{"formula": "PtPd4Ni4", "sg": "I4/mmm", "xc": "PBEsol", "density of states within about 0.4 eV of the Fermi level [states/eV per atom]": 1.477, "spin polarisation near the Fermi level [%]": -49.84, "largest spin moment on one atom [μB]": 0.802}
{"formula": "Sc3Cu4Si4", "sg": "C2/m", "case": "Al substituting for Si (3-fold site), 1 in 12", "xc": "SevenNet-0 (machine-learned potential)", "substitution energy [eV]": 0.91}
{"formula": "ordered Ga0.5Al1.5NAs", "sg": "Pm, no. 6", "case": "neutral missing gallium atom, 32-atom cell, from the pure elements", "xc": "OFR2", "remark": "doubtful: it includes the strain energy of another functional's geometry", "defect formation energy [eV]": 2.77}
{"formula": "AuHf", "sg": "P4/nmm", "case": "(001) surface, 12.5 Å film", "xc": "PBEsol", "density of states within about 0.2 eV of the Fermi level [states/eV per atom]": 0.689}